DFT results

According to MACE-MPA-0 (machine-learned potential), HfZrTiGeO8 in I-4 has a G$_{VRH}$ of 31.14 GPa, a polycrystalline Young's modulus (Hill) of 88.75 GPa, an elastic stiffness coefficient c$_{11}$ of 360.2 GPa, an elastic stiffness coefficient c$_{12}$ of 158.9 GPa, an elastic stiffness coefficient c$_{13}$ of 120.2 GPa and an elastic stiffness coefficient c$_{33}$ of 282.0 GPa.

According to PBE+D3, the (11$\bar{2}$0) face of C$_3$GeSi$_3$Sn in P3m1 (film 5.0 angstroms in thickness) has an E$_{vac}$ − E$_F$ of 4.62 eV.

According to rVV10, Y2Ge2Te5 in P-3m1 has a length of lattice vector a of 4.364 Å and a unit-cell parameter c of 17.57 Å.

According to PET-OMat-S (machine-learned potential), Cd$_2$SeTe in Pmc2$_1$ has a volume of 33.0 Å^3/atom.

At the r2SCAN level, CdMgS$_3$Zn in C222$_1$ (remark: doubtful: it includes the strain energy of another functional's geometry) shows a formation enthalpy of -1.13 eV/atom.

According to HSE06@PBE, HfO$_4$Sn in I4$_1$md has a computed max. energy gap near E$_F$ of 4.086 eV and a computed E$_{gap}$ (HOMO-LUMO) of 4.086 eV.

At the r2SCAN level, Sn substituting for Si (site 2 of 5) in Ti8Si7Ge in C2/m (1 in 14) (remark: doubtful: it includes the strain energy of another functional's geometry) shows a ΔE$_{sub}$ of 1.06 eV.

At the MACE-MPA-0 (machine-learned potential) level, a neutral N vacancy defect (site 7 of 8) in Ge$_5$N$_8$Sn in Pm (28-atom cell, μ$_i$ = μ$_i$(pure element)) shows an E$_f$ of 1.78 eV.

According to PBE, CGe$_2$Si$_3$ in Cm has a length of lattice vector a of 15.84 Å, a unit-cell edge length b of 3.637 Å and a unit-cell parameter c of 7.385 Å.

At the LDA level, the (100) face of Al$_6$Cu in C2/m (film 16.8 angstroms in thickness) shows an electronic density of states near the Fermi level (within about 0.2 eV) of 0.404 states/eV per atom.

At the AM05 level, a neutral Sn vacancy in SnPb3Se4 in Pm-3m (32-atom cell, from the pure elements) (remark: doubtful: it includes the strain energy of another functional's geometry) shows an E$_f$ of 1.34 eV.

At the PET-OMat-S (machine-learned potential) level, a Pd-for-Pt substitution (site 3 of 4) in MoNbPt$_4$Si$_6$ in Pm (substituted fraction x = 1/8) shows a ΔE$_{sub}$ of 0.34 eV.

At the rigid-ion Morse (force field) level, O$_4$SiSn in P2$_1$/c shows a volume of 10.1 Å^3/atom.

According to LDA, a Zr-for-Hf substitution (next to 6 C) in C$_3$Hf$_4$N in R$\bar{3}$m (biaxially strained by -0.5% in the (0001) plane ({111} in cubic notation), 25% replaced by zirconium) has an electronic density of states near the Fermi level (within about 0.4 eV) of 0.160 states/eV per atom.

According to PBE0@PBE, a 2D sheet of 1T-S$_2$Sn (4L) has an E$_{vac}$ − E$_{CBM}$ of 4.67 eV. When S2Sn (P-3m1) is measured, the electron affinity is 4.16 eV (single crystal, 300 K, slight surface contamination, possible band bending, XPS and IPES).

At the PET-MAD-S 1.6 (machine-learned potential) level, the (110) face of alpha-Al (film 7.1 angstroms in thickness) shows a surface energy per unit area of 1.11 J/m². Experimentally, Al (Fm-3m) has a mean surface energy of 0.98 J/m².

According to LDA, CdMn$_3$Te$_6$Zn$_2$ in P312 (remark: not the ground state) has an electronic density of states near the Fermi level (within about 0.4 eV) of 0.568 states/eV per atom, a spin polarisation of the electronic states near the Fermi level of -10.31 % and a largest local spin magnetic moment μ$_{spin}$ of 3.862 μ_B.

At the WC level, GeSiW in Cmcm shows an electronic density of states near the Fermi level (within about 0.2 eV) of 0.176 states/eV per atom.

At the LDA level, the (10$\bar{1}$0) face of CN$_2$Zr$_3$ in P$\bar{3}$m1 (film 11.3 angstroms in thickness) (remark: doubtful: it includes the strain energy of another functional's geometry) shows a surface energy per unit area of 3.16 J/m².

According to MACE-MPA-0 (machine-learned potential), Ti3Co3Ge2Si in P-6 has a volume of 13.5 Å^3/atom.

According to PBE0@PBE, a neutral Cd vacancy defect (next to 2 S and 2 Te) in Cd$_2$S$_3$Te$_3$Zn$_4$ in Cm (36-atom supercell) has a computed max. energy gap near E$_F$ of 2.275 eV and a computed E$_{gap}$ (HOMO-LUMO) of 2.275 eV.

At the PBE level, a N-for-S substitution (next to 3 Cd and 1 Zn) in Cd$_3$S$_3$SeZn in Pmm2 (substituted fraction x = 1/12) shows a ΔE$_{sub}$ of 3.68 eV.

According to PBEsol, PdPtPb8 in C222 has an electronic density of states near the Fermi level (within about 0.4 eV) of 0.498 states/eV per atom and an excess enthalpy over a mechanical mixture of Ccce PtPb$_4$ and Ccce PdPb$_4$ of 0.671 meV/atom.

According to PBE, a neutral O vacancy defect in rhombohedral KNbO$_3$ in R3m (35-atom cell, μ$_i$ = μ$_i$(pure element)) has an E$_f$ of 4.72 eV.

According to PBEsol, the (100) surface of RuCoNi in P21/m (8.7 Å film) has a total magnetic moment per atom of 0.71 μB per atom.

At the LDA level, SnCN$_2$H$_5$I$_2$Br in Pm (remark: doubtful: the cell and its end members may not have kept one structure) shows an excess enthalpy over a mechanical mixture of Amm2 SnCN$_2$H$_5$I$_3$ and Amm2 SnCN$_2$H$_5$Br$_3$ of -2.899 meV/atom.

At the PBEsol level, a slab cut parallel to the (001) plane of PtZr (slab thickness of about 8 Å) shows an electronic density of states near the Fermi level (within about 0.2 eV) of 0.809 states/eV per atom.

At the HSE06@PBE level, the (10$\bar{1}$0) face of wurtzite SeZn in P6$_3$mc (film 10.4 angstroms in thickness) shows a VBM depth below vacuum of 6.33 eV. Measurements on SeZn (F-43m) find an ionisation energy of 6.82 eV (vacuum-cleaved surface).

At the HSE06 level, a neutral Se vacancy defect in Mo$_2$SeTe$_3$ in P3m1 (24-atom supercell) (remark: doubtful) shows a total spin moment per cell of 0.500 μ_B and a largest local spin magnetic moment μ$_{spin}$ of 0.207 μ_B.

At the PBE0@PBE level, the (11$\bar{2}$0) face of BiSeTeTl in R3m (film 8.7 angstroms in thickness) shows a computed direct band gap of 2.176 eV.

According to HSE06, the (11$\bar{2}$0) face of HgMgTe$_3$Zn in P3m1 (film 6.7 angstroms in thickness) has an E$_{vac}$ − E$_{CBM}$ of 3.42 eV.

According to PET-OMat-S (machine-learned potential), the (10$\bar{1}$0) face of Mg$_2$PtSi in P6$_3$/mmc (film 7.4 angstroms in thickness) has a surface energy per unit area of 1.32 J/m².